Relaxed structures from a DFT study of NH3 adsorbed on Al/Co-terminated CoAl(110) precovered with 6.6 AlCl per nm²

They can include metastable forms and reference structures, such as a clean host or a free molecule. Learned potentials proposed many of the starting structures, and made any amorphous part.

A slab (Al38Cl6Co32H3N), relaxed in rev-vdW-DF2 with the first 32 atoms held:
80
Lattice="9.8332 0 0 -3.2777 9.2708 0 0 0 22.5" pbc="T T F"
Al 0 0 6
Co 2.458 0 6
Al 4.917 0 6
Co 7.375 0 6
Co -0.819 2.318 6
Al 1.639 2.318 6
Co 4.097 2.318 6
Al 6.555 2.318 6
Al -1.639 4.635 6
Co 0.819 4.635 6
Al 3.278 4.635 6
Co 5.736 4.635 6
Co -2.458 6.953 6
Al 0 6.953 6
Co 2.458 6.953 6
Al 4.917 6.953 6
Co 0.819 1.159 8.007
Al 3.278 1.159 8.007
Co 5.736 1.159 8.007
Al 8.194 1.159 8.007
Al 0 3.477 8.007
Co 2.458 3.477 8.007
Al 4.917 3.477 8.007
Co 7.375 3.477 8.007
Co -0.819 5.794 8.007
Al 1.639 5.794 8.007
Co 4.097 5.794 8.007
Al 6.555 5.794 8.007
Al -1.639 8.112 8.007
Co 0.819 8.112 8.007
Al 3.278 8.112 8.007
Co 5.736 8.112 8.007
Al -0.003 0.006 10.029
Co 2.453 0.018 10.001
Al 4.931 0.02 10.04
Al 1.642 2.312 10.029
Co 4.087 2.325 10.048
Al 6.542 2.298 10.04
Co 9.019 2.3 10.001
Al -1.638 4.637 9.983
Co 0.824 4.632 9.985
Al 3.284 4.635 10.029
Co 5.717 4.634 10.001
Al -0.001 6.952 9.983
Co 2.477 6.954 10.001
Al 4.91 6.954 10.029
Co 7.37 6.957 9.986
Co 4.108 9.263 10.05
Al -0.016 3.497 11.932
Al 1.614 5.802 11.932
Al 6.58 5.786 11.932
Al -1.623 8.092 11.932
Co 7.4 3.514 11.953
Co 0.793 8.076 11.952
Al 3.294 1.114 12.063
Co 0.821 1.159 12.149
Al 8.181 1.207 12.066
Co 2.433 3.494 12.112
Al 4.963 3.476 12.063
Co -0.819 5.795 12.073
Co 4.097 5.793 12.149
Al 3.227 8.109 12.066
Co 5.759 8.095 12.115
Co 5.74 1.158 12.169
Al 8.122 4.527 13.901
Al 0.082 7.064 13.901
Al 1.44 2.458 14.018
Al 3.081 4.774 14.018
Al 5.115 6.808 14.017
Al -3.077 9.132 14.017
N 5.762 1.163 14.233
H 6.476 0.544 14.636
H 4.864 0.866 14.628
H 5.963 2.105 14.585
Cl -0.377 3.357 15.444
Cl 6.57 5.395 15.446
Cl 1.629 6.191 15.443
Cl -1.258 8.235 15.445
Cl 3.033 3.068 15.701
Cl 5.161 8.515 15.71

A slab (Al38Cl6Co32H3N), relaxed in rev-vdW-DF2 with the first 32 atoms held:
80
Lattice="9.8332 0 0 -3.2777 9.2708 0 0 0 22.5" pbc="T T F"
Al 0 0 6
Co 2.458 0 6
Al 4.917 0 6
Co 7.375 0 6
Co -0.819 2.318 6
Al 1.639 2.318 6
Co 4.097 2.318 6
Al 6.555 2.318 6
Al -1.639 4.635 6
Co 0.819 4.635 6
Al 3.278 4.635 6
Co 5.736 4.635 6
Co -2.458 6.953 6
Al 0 6.953 6
Co 2.458 6.953 6
Al 4.917 6.953 6
Co 0.819 1.159 8.007
Al 3.278 1.159 8.007
Co 5.736 1.159 8.007
Al 8.194 1.159 8.007
Al 0 3.477 8.007
Co 2.458 3.477 8.007
Al 4.917 3.477 8.007
Co 7.375 3.477 8.007
Co -0.819 5.794 8.007
Al 1.639 5.794 8.007
Co 4.097 5.794 8.007
Al 6.555 5.794 8.007
Al -1.639 8.112 8.007
Co 0.819 8.112 8.007
Al 3.278 8.112 8.007
Co 5.736 8.112 8.007
Co 2.461 0.009 9.985
Al 4.931 0.017 10.036
Al 9.828 0.004 10.015
Co -0.806 2.308 10.004
Al 1.65 2.313 10.012
Co 4.096 2.327 10.045
Al 6.544 2.301 10.033
Co 0.816 4.625 9.998
Al 3.285 4.637 10.021
Co 5.717 4.646 10.022
Al 8.191 4.639 9.99
Al -0.006 6.948 9.979
Co 2.474 6.95 9.998
Al 4.904 6.96 10.039
Co 7.351 6.954 10.008
Co 4.109 9.269 10.05
Co 7.392 3.512 11.945
Al 1.608 5.801 11.926
Al -1.617 8.102 11.922
Al 3.32 1.087 12.038
Al -0.007 3.475 11.99
Al 6.538 5.813 11.993
Co 0.787 8.056 11.958
Al 3.195 8.124 12.031
Co 0.87 1.14 12.058
Al 8.2 1.227 12.055
Co 2.442 3.489 12.082
Al 4.96 3.476 12.07
Co -0.842 5.791 12.069
Co 5.749 1.179 12.171
Co 4.076 5.787 12.175
Co 5.723 8.163 12.162
Al 1.636 2.32 13.939
Al 8.062 4.543 13.854
Al 0.056 7.037 13.902
Al 3.05 4.73 14.009
Al 4.869 7.013 13.986
Al -3.044 9.198 13.993
N 5.855 1.178 14.236
H 6.29 0.339 14.639
H 6.398 1.985 14.565
H 4.928 1.253 14.669
Cl 1.449 5.934 15.437
Cl -1.37 8.095 15.426
Cl 0.071 1.609 15.62
Cl 3.202 3.054 15.661
Cl 7.522 4.495 15.921
Cl 4.667 7.538 16.069

A slab (Al38Cl6Co32H3N), relaxed in rev-vdW-DF2 with the first 32 atoms held:
80
Lattice="9.8332 0 0 -3.2777 9.2708 0 0 0 22.5" pbc="T T F"
Al 0 0 6
Co 2.458 0 6
Al 4.917 0 6
Co 7.375 0 6
Co -0.819 2.318 6
Al 1.639 2.318 6
Co 4.097 2.318 6
Al 6.555 2.318 6
Al -1.639 4.635 6
Co 0.819 4.635 6
Al 3.278 4.635 6
Co 5.736 4.635 6
Co -2.458 6.953 6
Al 0 6.953 6
Co 2.458 6.953 6
Al 4.917 6.953 6
Co 0.819 1.159 8.007
Al 3.278 1.159 8.007
Co 5.736 1.159 8.007
Al 8.194 1.159 8.007
Al 0 3.477 8.007
Co 2.458 3.477 8.007
Al 4.917 3.477 8.007
Co 7.375 3.477 8.007
Co -0.819 5.794 8.007
Al 1.639 5.794 8.007
Co 4.097 5.794 8.007
Al 6.555 5.794 8.007
Al -1.639 8.112 8.007
Co 0.819 8.112 8.007
Al 3.278 8.112 8.007
Co 5.736 8.112 8.007
Co 2.447 0.012 9.998
Al 4.931 0.015 10.032
Al 9.818 0.003 10.013
Al 1.648 2.317 10.005
Co 4.09 2.317 10.048
Al 6.545 2.302 10.037
Co 9.014 2.308 9.984
Al -1.637 4.643 9.981
Co 0.842 4.637 10.006
Al 3.292 4.628 10.04
Co 5.721 4.641 10.001
Al 0.003 6.949 9.987
Co 2.475 6.939 10.02
Al 4.906 6.952 10.026
Co 7.367 6.963 10.007
Co 4.101 9.262 10.053
Al -0.026 3.494 11.914
Co 0.804 8.075 11.943
Co 0.793 1.186 12.033
Al 4.998 3.46 12.031
Co 7.407 3.535 11.959
Al 1.655 5.774 12.002
Al 6.571 5.789 11.951
Al -1.621 8.112 11.962
Al 3.282 1.089 12.056
Al 8.163 1.237 12.051
Co 2.464 3.421 12.147
Co -0.803 5.803 12.065
Al 3.224 8.101 12.066
Co 5.73 8.103 12.119
Co 5.734 1.141 12.168
Co 4.118 5.791 12.174
Al 8.139 4.572 13.905
Al 0.121 7.07 13.858
Al -3.186 9.245 13.876
Al 1.372 2.408 13.984
Al 3.325 4.548 13.976
Al 5.063 6.882 14.068
N 5.722 1.159 14.23
H 4.785 1.084 14.641
H 6.132 2.038 14.566
H 6.269 0.394 14.655
Cl -0.25 3.525 15.413
Cl 6.746 5.609 15.43
Cl 1.293 0.65 15.695
Cl 4.345 7.987 15.828
Cl 0.483 7.123 15.951
Cl 3.445 4.043 16.062
